First-principles data

crystal, symmetry, system, method, remark, result
bare Si(100) p(2×2) surface with tilted dimers, -, "surface Si atom (bonded to 3 Si, and to Hf of the adsorbate; 0.1 Å below the adsorbate-free surface's top heavy atom; one of 2 alike) beside intact adsorbed Hf(NEtMe)4, coverage 0.42 per nm²", r²SCAN+rVV10, -, minimum bond distance r_min(Si–Si) 2.35 angstrom; longest Si–Si bond length 2.39 angstrom; length of the Si-Hf bond to the adsorbed species 3.17 angstrom
the gas-phase abstraction Al(CH3CH(CH3)O)(CH3)2 + NH2 → Al(CH3CH(CH3)O)(CH2)(CH3) + NH3, -, -, ωB97X-D3(BJ), -, entropy of reaction at 298 K and 1 bar -5.3 J/(mol K); ΔZPE_rxn 6.9 kJ mol⁻¹
4H-SiC, P63mc, "Mg on Si's site next to interstitial F, on the hexagonal site of Si, net spin 1 μB at charge -2 and 0 μB at charge -3", HISS, one charge is never the lowest (negative U); the pair isn't bound at some charges, mass-weighted atomic displacement between the relaxed -2 and -3 charge states 1.45 amu^½ Å; maximum atomic displacement between charge states -2 and -3 0.19 angstrom
gas-phase DEA pathway of Mn(CF3)(CO)4 with Mn(CF3)(CO)3⁻ as the ionic fragment and CO as the neutral fragment, -, -, B2GP-PLYP-D3(BJ)//ωB97X-D3(BJ), not checked against measurements; the double hybrid and the other functionals disagree; spin-contaminated, "Eth (thermochemical, 0 K) 0.23 eV"
vitreous HfAl2O5, -, "one H2 molecule, at one cell's lowest site, centred 2.39 Å from the nearest atom of the undisturbed glass, closest contact H to O 2.16 Å", rev-vdW-DF2 on r²SCAN+rVV10 geometries, "not checked against measurements; a learned potential made the glass; for the intact gas, which may also react with the glass", "incorporation energy E_inc (free-gas reference, negative means bound) 0.21 eV"
the aqueous cleavage of the B-O bond of B(OH)F-OSi(OH)3 (a cluster model of borosilicate glass) by water (helped by H3PO4), -, "3 further explicit waters, etchant at 1 mol/L, associative path", ωB97M-V/SMD//B3LYP-D4, "this method missed its lab check; the change with temperature is unreliable; rough, as its top isn't a saddle", Gibbs free energy of activation ΔG‡ at 80 °C for the greatest climb from the reactants or any previously reached minimum (whether or not on the path) 49.6 kJ mol⁻¹; lg(k/s⁻¹) per bond from Eyring theory at 80 °C and c(etchant) = 1 mol/L 5.5; Gibbs free energy of activation ΔG‡ at 160 °C for the greatest climb from the reactants or any previously reached minimum (whether or not on the path) 68.7 kJ mol⁻¹; lg(k/s⁻¹) per bond from Eyring theory at 160 °C and c(etchant) = 1 mol/L 4.7
iridium monosilicide, Pnma, Be_Si, PBEsol on r²SCAN geometries, not checked against measurements, "Be impurity formation energy, referenced to bulk Be and bulk Si 1.22 eV"
the reaction Co(CO)4* + O* → Co(CO)3* + CO2* on Co(0001), -, -, harmonic transition-state theory on optB88-vdW//rev-vdW-DF2, "the same calculation in rev-vdW-DF2 missed its lab check on barriers; a ligand is bound by another atom than usual; a lower path, on which other bonds change too, may exist; only an estimate, as no saddle converged", "log10 k_fwd (s⁻¹ per site, unit coverages) at 200 °C -9.8; log10 k_fwd (s⁻¹ per site, unit coverages) at 300 °C -5.8; log10 k_fwd (s⁻¹ per site, unit coverages) at 400 °C -3.0; log10 of the reverse rate coefficient in s⁻¹ per surface site at 300 °C, for unit coverages of the reacting species 0.2"
tmeda adsorbed on Al-terminated NiAl(100), -, tmeda: tetramethylethylenediamine, rev-vdW-DF2, this method missed its lab check on binding energies, "harmonic ΔG_ads at 200 °C, 10 Pa -0.19 eV; harmonic ΔG_ads at 300 °C, 10 Pa 0.12 eV; harmonic ΔG_ads at 400 °C, 10 Pa 0.42 eV"
gas-phase formation of MoO(OOH)F3 and HF from MoOF4 and H2O2 by protonolysis, -, -, transition-state theory with Eckart tunneling on CCSD(T)//ωB97X-D3(BJ), "the same calculation in ωB97M-V missed its lab check on rates; its basis overbinds saddles with such heavy atoms, so the barrier is probably too low", log10 of the high-pressure-limit rate constant (cm³ molecule⁻¹ s⁻¹) at 100 °C -18.0; log10 of the high-pressure-limit rate constant (cm³ molecule⁻¹ s⁻¹) at 200 °C -17.1; log10 of the high-pressure-limit rate constant (cm³ molecule⁻¹ s⁻¹) at 300 °C -16.5; log10 of the high-pressure-limit rate constant (cm³ molecule⁻¹ s⁻¹) at 400 °C -16.0
vanadium(III) nitride, P-6m2, "Mo impurity, rich limits set by the pure elements or spontaneous vacancies, ignoring other compounds", RPBE on r²SCAN geometries, the same calculation in r2SCAN missed its lab check, "equilibrium activation energy for diffusion by the V vacancy mechanism, relative to its most stable site (V-rich limit) 6.42 eV; activation energy for V-vacancy-mediated diffusion at equilibrium under N-rich conditions, referenced to the most stable site 4.48 eV"
single molybdenum atom on the (0001) face of titanium, -, -, transition-state theory on PBEsol, "the same calculation in r2SCAN+rVV10 missed its lab check on barriers; the program warned about an electronic state; functionals disagree on its spin; the prefactor is assumed, and may be tenfold off", exchange rate per path with a surface atom at 25 °C 230 s⁻¹; exchange rate per path with a surface atom at 100 °C 23000 s⁻¹; exchange rate per path with a surface atom at 250 °C 4.1e+06 s⁻¹; exchange rate per path with a surface atom at 400 °C 7.4e+07 s⁻¹
SiHI2 on Ni/Si-terminated NiSi(111) with 6.9 preadsorbed Cl atoms/nm², -, 1.16 nm² cell, rev-vdW-DF2, -, net charge of the adsorbed species by Bader analysis 0.05 e; Δφ on adsorption -0.17 eV; maximum harmonic vibrational wavenumber of the adsorbate 1521 cm⁻¹
the gas-phase abstraction Ru(dmbd)(CO)3 + O → Ru(CH3C(CH2)C(CH2)CH2)(CO)3 + OH, -, "dmbd: 2,3-dimethylbutadiene", r²SCAN-D4//ωB97X-D3(BJ), the same calculation in ωB97M-V missed its lab check on transition metals' reaction enthalpies, ΔH_rxn at 298 K -67.3 kJ mol⁻¹
"hydroxylated β-Ga2O3(010) (5.8 terminal OH/nm², 5.8 bridging OH/nm²)", -, "C atom (in C2H3O2; bonded to 2 O and C) of the adsorbed product of the step OH* + AcOH → OAc* + H2O, coverage 0.73 per nm²", r²SCAN ΔSCF on r²SCAN+rVV10 geometries, not checked against measurements; the product may have lower forms, initial-state C 1s binding energy shift with respect to C bound to 2 O and another C in gaseous AcOH 0.23 eV
"MoBr4 adsorbed on (112)-oriented, Si-terminated tetragonal MoSi2 after prior adsorption of 7.3 H atoms/nm²", -, 1.24 nm² cell, RPBE//rev-vdW-DF2, "the same calculation in rev-vdW-DF2 missed its lab check on clean surfaces; the surface itself rearranges; the layer rearranges into a higher form than its reference, and a lower one may exist", adsorption energy ΔE_ads (exothermic negative) 0.06 eV